DFT results

With transition-state theory on r2SCAN+rVV10 (no better than guessing on published processes), we obtain for the initial uptake of (cyclopentadienyl)tris(dimethylamido)hafnium after the inhibitor benzenethiol (100 Pa; a full layer wherever it stays) on clean W(110) vs. amorphous SiO$_2$ with 4.1 OH/nm² (precursor partial pressure 10 Pa) (remark: this method missed its lab check on sticking probabilities; first steps on ideal surfaces, not a film's selectivity; one patch of a glass that a learned potential made; the slab has a lower form; this approach missed its lab check on selectivity; uptake on W(110) is rough) a log10 of the uptake rate on W(110) over that on SiO2 (150 °C) of -5.3, a log10 of the uptake rate on W(110) over that on SiO2 (250 °C) of -6.4 and a log10 of the uptake rate on W(110) over that on SiO2 (350 °C) of -7.1.